Computed values

wurtzite GaN (space group P63mc), interstitial Ni, charge +1, spin 1/2, about Cs symmetry, nucleus: Ga with 4 N at 1.89 to 2.05 Å and 1 Ni at 2.42 Å, 2.42 Å from the atom with the most spin by hybrid DFT (HSE06) → quadrupole coupling eQVzz/h of ⁶⁹Ga -26.4 MHz, field-gradient asymmetry η 0.80, net spin on the atom (in its Voronoi cell) -0.003 electrons, net s spin on the atom (in its PAW sphere) -0.001 electrons, net p spin on the atom (in its PAW sphere) -0.002 electrons, net d spin on the atom (in its PAW sphere) -0.001 electrons
clean C54-TiSi2(001), O atom (bonded to O, and to Ti of the surface) of intact adsorbed O2, coverage 0.64 per nm² by RPBE ΔSCF on r2SCAN+rVV10 geometries (remark: its lab check passed, but had no case like this; the thin slab distorts; the surface is metastable, as it has a lower form; at best metastable, as a reacted form is lower) → core-level O 1s binding energy (from the Fermi level, calibrated to one measured line) 531.14 eV